Computed values

formula	space group	case	method	remark	result
CsRb₅Au₄I₂	C2, #5	-	HSE06 hybrid DFT	-	calculated VBM–CBM gap 3.3 eV
NiSiGe	Pmn21	-	r2SCAN meta-GGA	without LO-TO splitting	maximum zone-center phonon frequency (no LO-TO splitting) 384 cm-1
NaCl-type gallium(III) nitride	-	-1% uniaxial strain along [001]	r2SCAN meta-GGA	-	E(ε) − E(0) 0.821 meV/atom; σ_uniaxial (tensile > 0) -2.692 GPa
half-Heusler LuPtBi	F-43m, #216	-	r2SCAN meta-GGA	-	mean atomic volume 24 Å^3/atom